Calculated properties

crystal & space group & system & theory & remark & result \\
\hline
m-HfO2 & - & copper dopant on a hafnium site, μ_tot(q = -1) = 2 μB, μ_tot(q = -2) = 1 μB, q = -1 in a metastable atomic configuration & HISS & such barriers missed their lab check, and real ones can be far lower & classical electron trapping barrier from configuration-coordinate potential energy curves, defect charge -1 before capture 1.72 eV; ΔEb for e⁻ capture (Marcus), initial charge state -1 1.76 eV \\
wurtzite GaN & P63mc & Rh on Ga's site, net spin 2 μB at charge 0 and 3 μB at charge -1 & HISS & from an extrapolated curve; such barriers missed their lab check, and real ones can be far lower & height of the crossing point above the initial-state minimum in the configuration coordinate diagram, hole capture at q = -1 1.01 eV \\